PBEsol run on Li₅AgSb₂O₈ [P4̄] finished: bulk modulus K = 60 GPa
PBEsol run on Sr₂ZnSbBi [Cmc2₁] finished: cell volume per atom = 32 A^3/atom